DFT results

tetragonal Zn₂SSe in P4̄m2, S_Se×, 32-atom supercell, referenced to the pure elements; r2SCAN (remark: doubtful: it includes the strain energy of another functional's geometry); ΔEf -0.18 eV
orthorhombic Li₂TaNbO₆ in Amm2, V_O× (next to 1 Nb), 30-atom supercell, referenced to the pure elements; PBEsol (remark: doubtful: it includes the strain energy of another functional's geometry); ΔEf 5.47 eV
orthorhombic Ga₃AlP₄ in Pmm2, Al_P× (next to 4 Ga), 32-atom supercell, referenced to the pure elements; PBE+D3(BJ) (remark: doubtful: it includes the strain energy of another functional's geometry); ΔEf 3.42 eV
rutile GeO₂, Fᵢ×, O-rich environment, 24 atoms per supercell; PBE; ΔEf 3.21 eV
IrPtSi2 in P21/m, neutral Pt vacancy, 32-atom cell, from the pure elements; PET-OMAD-S (machine-learned potential); ΔEf 2.50 eV
rhombohedral SnGe₆Si₃ in R3m, V_Ge× (site 4 of 6), 30-atom supercell, referenced to the pure elements; PBE (remark: doubtful: it relaxed to a cell whose proportions differ from the given one's by over 8%); ΔEf 2.51 eV
trigonal Sn₃C₂Ge in P3m1, Cuᵢ×, 24-atom supercell, referenced to the pure elements; PBEsol (remark: doubtful: it includes the strain energy of another functional's geometry); ΔEf 0.97 eV
trigonal Si₂CGe in P3m1, Si_Ge× (site 1 of 2), 32-atom supercell, referenced to the pure elements; LDA (remark: doubtful: it includes the strain energy of another functional's geometry); ΔEf -0.30 eV
monoclinic CsH₂PO₄ in P2₁/m, V_H× (1-fold site), 32-atom supercell, referenced to the pure elements; MS2 (remark: doubtful: it includes the strain energy of another functional's geometry); ΔEf 2.33 eV
trigonal YGe₂SbTe₅ in P3m1, V_Te× (next to 6 Ge), 36-atom supercell, referenced to the pure elements; rev-vdW-DF2; ΔEf 2.52 eV
rhombohedral Ba₂LaTaO₆ in R3̄, V_O×, 40-atom supercell, referenced to the pure elements; WC (remark: doubtful: it includes the strain energy of another functional's geometry); ΔEf 6.71 eV
epsilon-AuSn₂, V_Sn× (site 1 of 2), Sn-rich environment, 24 atoms per supercell; PBEsol; ΔEf 1.16 eV